1. HfSn contact to AlGaN2(0001): r²SCAN interfacial energy γ 0.03 J/m²
2. Cmcm YBO3(100)/I4_1/amd HfSiO4(101) junction: r²SCAN+rVV10 W_sep 2.36 J/m², shortest nearest-neighbor distance across the interface 2.12 Å, dipole potential step across the interface 0.06 eV
3. F-43m InP(110) on F-43m CuBr(110): r²SCAN+rVV10 with dielectric-dependent hybrid r²SCAN band edges (remark: not checked against measurements) valence band lineup (InP measured from CuBr) 0.42 eV, conduction band lineup (InP measured from CuBr) -0.72 eV
4. Cu(111) on TiO2-ended BaTiO3(001) (cubic perovskite structure): r²SCAN+rVV10 with HSE06 band edges electron Schottky barrier 0.02 eV
5. ErS contact to β-Ga2O3(001): r²SCAN interfacial energy γ -2.80 J/m²
6. PtGa2 contact to Si(001): r²SCAN with HSE06 band edges (remark: this method failed its lab check) electron Schottky barrier 0.75 eV, hole Schottky barrier 0.37 eV
7. monolayer BiOCl on Ru(0001): r²SCAN+rVV10 with HSE06 band edges (remark: this method failed a lab check: a barrier's change between two contacts, against spectra) hole Schottky barrier 3.766 eV
8. P4/mmm FePd(100)/R-3m Bi2Se3(0001) junction: r²SCAN+rVV10 shortest nearest-neighbor distance across the interface 2.42 Å, dipole potential step across the interface -1.41 eV
9. Nb2AlC on diamond(001): r²SCAN interfacial energy γ 2.71 J/m²
10. R-3c IrF3(10-14) on P3_121 Te(10-10): r²SCAN+rVV10 with HSE06 band edges valence band lineup (IrF3 measured from Te) -0.84 eV, conduction band lineup (IrF3 measured from Te) 1.98 eV
11. interface of ZnS with GaAsP (75% P), strained to Hg0.0625Zn0.9375S (110): HSE06 + SOC (remark: this method failed a lab check: barrier for electrons) conduction band lineup (GaAs0.25P0.75 measured from ZnS) -0.150 eV
12. Be on InAs(110): r²SCAN interfacial energy γ 1.71 J/m²